At the PBEsol level, monoclinic Ba3Ga4Ge2 (C2/m) (+0.75% biaxial strain in the (001) plane) shows a density of states within about 0.2 eV of the Fermi level of 0.454 states/eV per atom, an energy relative to the unstrained cell of 0.953 meV/atom and a mean in-plane stress, positive in tension of 0.740 GPa.
According to r²SCAN+SOC, Hf2Cu2PbSiAs2 (P-4m2) has a density of states within about 0.2 eV of the Fermi level of 0.116 states/eV per atom.
At the TASK level, InBi (P4/mmm) shows a density of states within about 0.2 eV of the Fermi level of 0.500 states/eV per atom.
At the AM05 level, tetragonal Mg2Hf2Nb (I4/mmm) shows a density of states within about 0.2 eV of the Fermi level of 0.726 states/eV per atom.
According to r2SCAN, hexagonal V2CO (P6_3/mmc) (+3.6% shear strain between [0001] and [1-100]) has a density of states within about 0.2 eV of the Fermi level of 0.556 states/eV per atom, an energy relative to the unstrained cell of 3.629 meV/atom and a shear stress of 3.472 GPa.
According to r2SCAN, TiGe (Cmmm) (on the lattice of TiSi) has a density of states within about 0.2 eV of the Fermi level of 0.476 states/eV per atom.
According to LDA, rhombohedral Ca4LiSn2 (R-3m) has a density of states within about 0.2 eV of the Fermi level of 0.470 states/eV per atom.
At the r2SCAN level, In5P2Sb3 (Immm) shows a density of states within about 0.2 eV of the Fermi level of 0.505 states/eV per atom.
At the r2SCAN level, trigonal AgNiIn2 (P3m1) (at 16 GPa) (remark: doubtful: the k-mesh, or the interpolation on it, may be too coarse) shows a density of states within about 0.2 eV of the Fermi level of 0.417 states/eV per atom and a mean Fermi velocity of 6.674 10⁵ m/s.
According to MS1, cubic MnAu2Sn (Fm-3m) (-0.75% uniaxial strain along [111]) has a density of states within about 0.2 eV of the Fermi level of 0.252 states/eV per atom, a mean Fermi velocity of 9.466 10⁵ m/s, a spin polarisation near the Fermi level of -33.90 % and a largest spin moment on one atom of 4.160 μB.
At the MS-B86bl level, hexagonal TiIrGa (P6_3/mmc) shows a density of states within about 0.2 eV of the Fermi level of 0.599 states/eV per atom.
According to SCAN, monoclinic PtPd3P (C2/m) (+2% biaxial strain in the (001) plane) has a density of states within about 0.2 eV of the Fermi level of 0.431 states/eV per atom.